1. Nb3NiB7 (space group Cmcm): DFT (r2SCAN) formation energy -0.60 eV/atom
2. O8P2SnW (space group C2/m, #12): r²SCAN+U largest spin moment within a sphere 0.92 μB
3. Ag2Au3Pt2 (space group C2/m, #12): DFT (r2SCAN) plasma frequency 6.10 eV, rms Fermi velocity 8.16 ×10⁵ m/s, resistivity times mean free path 11.2 ×10⁻¹⁶ Ω m², lowest plasma frequency 5.35 eV, highest plasma frequency 7.07 eV, resistivity times mean free path along best axis 8.44 ×10⁻¹⁶ Ω m²
4. Pd5PtAs (space group P4/mmm): DFT (r2SCAN) states at Fermi level with spin-orbit coupling 0.63 per eV per atom
5. AlCHfTa (space group P-6m2, #187): DFT (r2SCAN) (remark: metallic, and in good metals electrons carry most of the heat) electronic thermal conductivity by Wiedemann Franz at 300 K 25 W/(m K), bulk over shear modulus 1.42, longitudinal sound speed 5.63 km/s, transverse sound speed 3.39 km/s, mean sound speed 3.75 km/s, Debye temperature 451 K, minimum lattice thermal conductivity 1.1 W/(m K)
6. F6PbZn2 (space group P-31m, #162): DFT (r2SCAN) formation energy -2.57 eV/atom
7. Cl4KRb2Tl (space group P2/m, #10): r²SCAN+rVV10 formation energy -2.00 eV/atom
8. GeNi6Y12 (space group Im-3, #204): DFT (r2SCAN) log moment slope with log volume 6.71, hydrostatic bulk modulus 60.1 GPa
9. type-II clathrate elemental silicon: DFT (r2SCAN) mean Bader basin volume (Si) 22.0 Å³
10. Al6Ga2Ni (space group Immm, #71): DFT (r2SCAN) shear modulus 38.3 GPa, Young's modulus 100 GPa, Poisson ratio 0.31, density 3.88 g/cm³, hydrostatic bulk modulus 87.3 GPa, universal anisotropy index 1.0
11. Y2Fe3CoSi4 (space group P-4m2): DFT (r2SCAN) elastic constant (C11) 207 GPa, elastic constant (C12) 89.7 GPa, elastic constant (C13) 76.8 GPa, elastic constant (C33) 219 GPa, elastic constant (C44) 90.5 GPa, elastic constant (C66) 105 GPa
12. RuAuAl2 (space group Cmmm): DFT (r2SCAN) quadrupole coupling size (Al) 7.04 MHz, highest NQR line (Al) 1.94 MHz
13. Ba4Pt (space group P2/m, #10): r²SCAN+rVV10 states at Fermi level with spin-orbit coupling 0.52 per eV per atom
14. LiTaO3 (space group C2/m): DFT (r2SCAN) formation energy -2.88 eV/atom [expt.: LiTaO3 (hexagonal, R3c): formation enthalpy = -1419.2 kJ/mol (298 K)]
15. Ca4CoSn8 (space group Pmm2, #25): DFT (r2SCAN) width of hyperbolic range 0.00 eV, mean interband ε2 from 800 to 2500 nm 55
16. Ge3InY4 (space group Pmm2, #25): DFT (r2SCAN) permittivity at 633 nm (ε1) 8.6, permittivity at 633 nm (ε2) 13